DFT results

MnFe₂PdNi₂(110) surface in No. 99, 3.7 Å film / DFT-PBEsol / magnetic moment: 1.96 μB/atom
CdNiF4, (010) film, about 10 Å thick ({110} on the underlying tetragonal axes) / DFT-HSE06 / magnetic moment: 0.33 μB/atom
CuWO4 in P21/c, (001) surface, 10.5 Å film / DFT-PBEsol (remark: not the ground state; doubtful: two programs disagree under PBEsol) / magnetic moment: 0.17 μB/atom
Fe₅Ni₆Ge, (001) thin film, about 10 Å thick (on the ordered crystal's own axes) / DFT (LDA) / magnetic moment: 1.35 μB/atom